Calculated properties

| Formula | Space group | Theory | Spacing between the uppermost valence band and the next one of like spin [eV] | Energy separation between the spin-up and spin-down valence-band maxima [eV] |
|---|---|---|---|---|
| TlCeMo$_{2}$O$_{8}$ | P$\bar{3}$m1, #164 | r2SCAN+U | 2.86 | 2.87 |